Computed values

amorphous SiO2 terminated with free OH groups at 1.4 per nm², etch step (*O)3Si(OH) + HF(g) + NH3(g) → (*O)2SiF(OH) + *OH + NH3(g) (HF breaking the Si-O back bond, with NH3 as the proton's relay), at the Si atom initially coordinated to four O atoms at 1.62, 1.64, 1.64 and 1.66 Å, breaking the 1.66 Å bond, 1.45 nm² supercell
functional: r2SCAN+rVV10
remark: not checked against measurements; one patch of a glass that a learned potential made; one site of one small amorphous model; the surface is metastable, as it has a lower form
ΔE_ads of the co-adsorbed reactant pair (negative if favorable): -2.17 eV
ΔE_rxn with reactants and products at infinite separation: -2.25 eV
ΔE_rxn (separated reactants → separated products, best site found): -2.32 eV
reaction energy ΔEr (free reactants to adsorbed products, desorption excluded): -3.03 eV
desorption energy E_des of the volatile product: 0.79 eV